Simulation summary

## interstitial H in amorphous In-W-Zn oxide (In:W:Zn = 3:1:2), charge -1, as a hydroxyl whose O is bonded to Zn at 2.01 Å, In at 2.26 Å, W at 2.37 Å, with the next O 2.37 Å from H
r2SCAN results
remark: a learned potential made the glass; this method's wavenumbers just missed their lab check
harmonic O-H stretch wavenumber: 3674 cm-1
O-H bond length: 0.968 Å
Bader charge of H: 0.56 e

## interstitial H in amorphous In2O3 (in cells of 150 atoms), charge state q = -1, hydroxyl with r(O–In) = 2.17, 2.20, 2.54 Å and r(H···O) = 1.46 Å to the next O
r2SCAN results
remark: a learned potential made the glass; this method's wavenumbers just missed their lab check
harmonic O-H stretch wavenumber: 2524 cm-1
O-H bond length: 1.025 Å
Bader charge of H: 0.60 e

## extra H atom placed interstitially in amorphous In-Ga-Sn-Zn oxide with In:Ga:Sn:Zn = 2:1:1:2, in charge state +1, bonded as H–O(Sn)(In)2 with O–Sn 2.12 Å and O–In 2.28, 2.37 Å, next O 1.45 Å from H
r2SCAN results
remark: a learned potential made the glass; this method's wavenumbers just missed their lab check
harmonic O-H stretch wavenumber: 2433 cm-1
O-H bond length: 1.031 Å
Bader charge of H: 0.63 e

## interstitial H in amorphous InGaZnO4 (cooled at 270 K/ps), charge +1, as a hydroxyl whose O is bonded to Ga at 1.85 Å, Zn at 2.00 Å, with the next O 2.35 Å from H
r2SCAN results
remark: a learned potential made the glass; this method's wavenumbers just missed their lab check
harmonic O-H stretch wavenumber: 3621 cm-1
O-H bond length: 0.974 Å
Bader charge of H: 0.62 e

## interstitial H in amorphous In-Hf oxide (In:Hf = 5:1), charge -1, as a hydroxyl whose O is bonded to In at 2.25 Å, In at 2.28 Å, In at 2.55 Å, with the next O 1.65 Å from H
r2SCAN results
remark: a learned potential made the glass; this method's wavenumbers just missed their lab check
harmonic O-H stretch wavenumber: 3158 cm-1
O-H bond length: 0.992 Å
Bader charge of H: 0.60 e

## H_i in a-In-Si-O (In:Si = 14:1), charge state q = -1, hydroxyl with r(O–In) = 2.15, 2.26, 2.36 Å and r(H···O) = 2.18 Å to the next O
r2SCAN results
remark: a learned potential made the glass; this method's wavenumbers just missed their lab check
harmonic O-H stretch wavenumber: 3647 cm-1
O-H bond length: 0.969 Å
Bader charge of H: 0.57 e